Computed values

ordered NbAs0.5P0.5 (Imm2), (010) face, film 3.4 angstroms in thickness / r2SCAN / surface energy 1.89 J/m2
SnOS (P213), (001) face, film 5.7 angstroms in thickness / MACE-MPA-0 (machine-learned potential) / surface energy 0.32 J/m2
L11 CuNi, (10-10) face, film 5.7 angstroms in thickness / MACE-MPA-0 (machine-learned potential) / surface energy 1.94 J/m2
intermetallic VMn (Pm-3m), (110) face, film 4.0 angstroms in thickness / PBE (remark: doubtful: it includes the strain energy of another functional's geometry) / surface energy 3.19 J/m2